* α-quartz SiO2 (P3221), F on O's site next to a vacancy of O, net spin 0 μB at charge +3 and 1 μB at charge +2, in a metastable form at charge +3: HISS (remark: one charge is never the lowest (negative U); the pair isn't bound at some charges; an unsure charge correction; one vibration describes it poorly; such values missed their lab check) SHR in charge state +3, from the geometry of charge state +2 82, effective vibrational quantum ħΩ at charge +3 along the generalized coordinate Q between charge states +3 and +2 28 meV, SHR in charge state +2, from the geometry of charge state +3 80, effective vibrational quantum ħΩ at charge +2 along the generalized coordinate Q between charge states +3 and +2 41 meV
* alpha-Al2O3 (R-3c), Hf on Al's site next to a vacancy of O, charge -1, spin 1, about C1 symmetry, nucleus: Al with 5 O at 1.88 to 2.02 Å, 3.02 Å from the atom with the most spin: r2SCAN on HSE06 geometries (remark: the ground state is unsure; the isotropic part lacks core polarization) a_iso(²⁷Al) 63.9 MHz, ²⁷Al anisotropic hyperfine constant b (A∥ = a + 2b) 4.02 MHz
* SnSSe (Se-Sn-S from the bottom) on ZrS2 bilayer with both layers on AbC sites, stacking notation starts at the bottom, capitals mark anions, common in-plane lattice imposed on the layers: HSE06 on r2SCAN+rVV10 geometries (remark: not checked against measurements) calculated band-gap energy 1.41 eV
* amorphous In-Ga-Zn-O (In:Ga:Zn = 2:1:1), O atom (bonded to 1 In and 2 Ga; 3.07 Å from the defect) at interstitial H (charge +1; as a hydroxyl; nearest metals Ga at 2.3 Å, In at 2.6 Å, In at 2.8 Å, Ga at 3.1 Å and In at 3.2 Å): DFT (r2SCAN) (remark: such values missed their lab check; a learned potential made the glass; includes a lasting rearrangement of the glass) electric quadrupole coupling constant C_Q of the O-17 nucleus 5.82 MHz, asymmetry parameter of the nuclear quadrupole interaction 0.11